First-principles data

We ran LDA on a Zr4CuC2N(11-20) slab (R-3m) (d_slab = 6.6 Å) (remark: doubtful: it includes the strain energy of another functional's geometry) and found that its surface formation energy is 2.7 J/m².

We ran PBEsol on a V4ZnAlC2(11-20) slab (P-6m2) (d_slab = 5.8 Å) and found that its surface formation energy is 3.1 J/m².

When a HgZn4S3Te2(0 1 0) slab (Cm) (d_slab = 6.1 Å) is calculated with PBEsol, the surface formation energy is 0.3 J/m².

We ran rev-vdW-DF2 on a Mg2Pt3Pd8(0 1 0) slab (P-1) (d_slab = 11.8 Å) (remark: doubtful: it includes the strain energy of another functional's geometry) and found that its surface formation energy is 1.9 J/m².

We ran r²SCAN+rVV10 on a Ta2Nb2CN(11-20) slab (P3m1) (d_slab = 4.7 Å) and found that its surface formation energy is 3.4 J/m².

When a WInO4(0 1 0) slab (P21/c) (d_slab = 7.2 Å) is calculated with PBEsol, the surface formation energy is 0.9 J/m².

We ran HSE06 on a MnFeB3(0 0 1) slab (Cmcm) (d_slab = 8.8 Å) (remark: doubtful: it includes the strain energy of another functional's geometry) and found that its surface formation energy is 2.5 J/m².

When a TaRu3(0001) slab (P63/mmc) (d_slab = 8.7 Å) is calculated with PBEsol, the surface formation energy is 2.5 J/m².

We ran r²SCAN on the (11-20) surface of Ga4AlPSb4 (R3m) (8.5 Å film) and found that its surface formation energy is 0.5 J/m².

When a MgCu5(1 0 0) slab (C2/m) (d_slab = 7.8 Å) is calculated with SG4 (remark: doubtful: it includes the strain energy of another functional's geometry), the surface formation energy is 1.9 J/m².

When a Sc2AsTe(11-20) slab (P63/mmc) (d_slab = 9.8 Å) is calculated with LDA (remark: doubtful: it includes the strain energy of another functional's geometry), the surface formation energy is 1.2 J/m².

When a CaRuRhAs2(1 0 0) slab (I-4m2) (d_slab = 6.1 Å) is calculated with PET-OMAD-S (machine-learned potential), the surface formation energy is 1.4 J/m².

When the (1 1 1) facet of vacancy-ordered double perovskite rubidium hexaiodopalladate(IV) (d_slab = 19.1 Å) is calculated with SCAN+rVV10 (remark: doubtful: it includes the strain energy of another functional's geometry), the surface formation energy is 0.1 J/m².

We ran PBEsol+D3 on the (100) surface of AuCu2Zn (I4/mmm) (7.5 Å film) (remark: doubtful: it includes the strain energy of another functional's geometry) and found that its surface formation energy is 2.1 J/m².

We ran MACE-MPA-0 (machine-learned potential) on a TaCoCuAl(1 1 0) slab (P4mm) (d_slab = 8.0 Å) and found that its surface formation energy is 1.8 J/m².

When the (100) surface of LaTiGe (P4/nmm) (8.2 Å film) is calculated with PBEsol, the surface formation energy is 1.3 J/m².

When a Ti2RhSi2(0 0 1) slab (C2/m) (d_slab = 7.9 Å) is calculated with r²SCAN, the surface formation energy is 2.2 J/m².

We ran EAM (force field) on the (110) surface of FeCo4 (I4/m) (13.2 Å film) and found that its surface formation energy is 2.2 J/m².

We ran r²SCAN on a chalcopyrite BeGeAs2(1 1 0) slab (d_slab = 15.3 Å) and found that its surface formation energy is 0.9 J/m².

When a Rb2CoO3(1 1 0) slab (Cmce) (d_slab = 7.8 Å) is calculated with HSE06 (remark: not the ground state; doubtful: it includes the strain energy of another functional's geometry), the surface formation energy is 0.5 J/m².

We ran r²SCAN on a Sc6FeZn5(0 0 1) slab (Immm) (d_slab = 6.9 Å) and found that its surface formation energy is 1.4 J/m².

We ran PBEsol on a Pb4SnS3Se2(1 0 0) slab (Imm2) (d_slab = 8.4 Å) and found that its surface formation energy is 0.3 J/m².

We ran SevenNet-l3i5 (machine-learned potential) on an Y3Ru2Au(1 1 0) slab (P4/mmm) (d_slab = 4.8 Å) and found that its surface formation energy is 0.9 J/m².

We ran MACE-MPA-0 (machine-learned potential) on a CoNi2Au3Sn6(1 0 0) slab (C2/m) (d_slab = 6.3 Å) and found that its surface formation energy is 0.9 J/m².